Calculated properties

- Na3GdF7 [P1]: r2SCAN meta-GGA NN F–F separation 2.03 Å, closest Gd–F contact distance 2.20 Å, closest Na–F contact distance 2.23 Å